DFT results

Na2Au2PbGe (Cm) by PET-OMat-S (machine-learned potential) → volume per atom 23.7 Å3/atom
Zn5S3Se2 (11-20) (R3m), 7.9 Å slab by RPBE → electron affinity (EA) 3.29 eV
MnSb2Se4 (P-1), neutral manganese vacancy (site 2 of 2), periodic cell with 28 atoms by DFT-LDA (remark: not the ground state; doubtful) → spin polarization around the Fermi energy 78.71 %
CoNi2Fe (P4/mmm) by DFT-LDA (remark: doubtful: it includes the strain energy of another functional's geometry) → Ni3Fe–Co3Fe mixing energy (Pm-3m endmembers as reference) -12.06 meV per atom
PdAu3 (C2/m), (100) surface, 9.4 Å film by DFT (PBE) → E_vac − EF 5.20 eV
alpha-CdSO4 (100), 6.6 Å slab by DFT (PBE) → E_vac − E_VBM 7.63 eV
Cu4Al3 (100) (C2/m), 4.2 Å slab by PW91 → E_vac − EF 4.26 eV
Lu2ScAlO6 (R3) by MACE-MPA-0 (machine-learned potential) → K0 173 GPa
vacancy-ordered double perovskite Rb2PdCl6 (Fm-3m) by DFT-LDA → electron band mass 0.51 m_e
L12 Fe3Pt (111) (Pm-3m), 4.3 Å slab by DFT (PBE) → mean nearest-neighbor separation 2.601 Å, vertical distance between the film's topmost and bottommost nuclei 2.156 Å, shortest nearest-neighbor distance 2.588 Å
GaAl3O6 (R3), germanium on the aluminum site (site 2 of 3), sublattice concentration 1/12 by DFT (PBE) → length of lattice vector a 4.905 Å, unit-cell parameter c 13.36 Å, mean distance between the dopant and its 6 nearest neighbours 2.088 Å, relative change in volume per atom 2.251 %
Zn2SSe (P-4m2), neutral Zn-on-Se antisite, 32-atom cell, from the pure elements by MACE-MPA-0 (machine-learned potential) → defect formation energy 3.51 eV
Ti2TaVO8 (P1) by DFT (PBEsol) (remark: doubtful: it includes the strain energy of another functional's geometry) → formation enthalpy -2.88 eV/atom
InBi (P4/nmm) by WC (remark: doubtful) → electronic DOS in a window of about ±0.2 eV centered on the Fermi energy 0.294 states/eV per atom
Fe (111) (Fm-3m), 7.9 Å slab by DFT (PBEsol) (remark: doubtful) → E_vac − EF 5.30 eV [experiment: Fe (bcc, Im-3m): work function = 4.81 eV (single crystal, (111) face, photoemission)]
WMoTe4 (P-6m2), Sb substituting for Te (next to 3 Mo), 1 in 16 by MS2 (remark: doubtful: it includes the strain energy of another functional's geometry) → substitution energy 1.17 eV